Calculated properties

r²SCAN run on La3Ag4Zn4 [Immm, no. 71] finished: ⟨V_Bader⟩(La) = 24.0 Å^3, ⟨V_Bader⟩(Ag) = 24.0 Å^3, ⟨V_Bader⟩(Zn) = 20.1 Å^3
r²SCAN run on pyrochlore La2Ir2O7 finished: ⟨V_Bader⟩(La) = 17.4 Å^3, ⟨V_Bader⟩(Ir) = 13.0 Å^3, ⟨V_Bader⟩(O) = 12.0 Å^3
r²SCAN run on ScPd14In [P4/mmm, no. 123] finished: ⟨V_Bader⟩(Sc) = 9.7 Å^3, ⟨V_Bader⟩(Pd) = 15.9 Å^3, ⟨V_Bader⟩(In) = 14.1 Å^3
r²SCAN run on Ni3PtSi2 [P4mm, no. 99] finished: ⟨V_Bader⟩(Ni) = 11.1 Å^3, ⟨V_Bader⟩(Pt) = 19.0 Å^3, ⟨V_Bader⟩(Si) = 9.9 Å^3
r²SCAN run on Ga3Al5 [Fmmm] finished: ⟨V_Bader⟩(Ga) = 19.3 Å^3, ⟨V_Bader⟩(Al) = 14.6 Å^3
r²SCAN+rVV10 run on Hg2PaBr4 [C2/m, no. 12] finished: ⟨V_Bader⟩(Hg) = 39.7 Å^3, ⟨V_Bader⟩(Pa) = 21.0 Å^3, ⟨V_Bader⟩(Br) = 36.3 Å^3
r²SCAN run on Sc2Pt2Sn [P4/mbm, no. 127] finished: ⟨V_Bader⟩(Sc) = 10.4 Å^3, ⟨V_Bader⟩(Pt) = 24.9 Å^3, ⟨V_Bader⟩(Sn) = 24.6 Å^3
r²SCAN run on CaRh3Ge2 [P6/mmm, no. 191] finished: ⟨V_Bader⟩(Ca) = 13.8 Å^3, ⟨V_Bader⟩(Rh) = 19.7 Å^3, ⟨V_Bader⟩(Ge) = 14.7 Å^3